Computed values

hexagonal ZnO (P63mc) in which Br substitutes for 1.39% of the O (dopant concentration 5.9×10²⁰ cm⁻³), periodic dopants in the neutral charge state, lattice vectors of the r2SCAN-relaxed undoped host, spin-orbit effects omitted by LAK on r2SCAN geometries (remark: the same calculation in HSE06 missed its lab check) => Burstein–Moss shift of the undoped host at the same electron concentration in the rigid-band approximation 0.923 eV, electron optical mass (pristine host, rigid-band model, same carrier concentration) 0.398 m₀, unscreened Drude plasma frequency of the pure host with equivalent rigid-band electron doping 1.43 eV
Zn2SnO4 (P4122) doped with 3.1×10^21 cm^-3 Ti on Zn sites (12.5% substitution), ordered array of neutral impurities, 6 nearest-neighbor O, pure host's r2SCAN lattice, spin-orbit coupling neglected by HSE06 on r2SCAN geometries (remark: this method missed its lab check) => Burstein–Moss shift of the undoped host at the same electron concentration in the rigid-band approximation 1.940 eV, electron optical mass (pristine host, rigid-band model, same carrier concentration) 0.567 m₀, unscreened Drude plasma frequency of the pure host with equivalent rigid-band electron doping 2.74 eV